formula, system, functional, remark, molecular adsorption energy (negative if bound) [eV]
amorphous SiO2 with 4.1 OH per nm², "HfCl4 adsorbed on a full inhibitor layer of trimethoxy(propyl)silane (bound by Si(nPr)(OMe)3 + H* → SiC5H13O2* + CH4O; 2.8 per nm²), 1.45 nm² cell", r2SCAN+rVV10, not checked against measurements; one patch of a glass that a learned potential made; the slab has a lower form, -0.94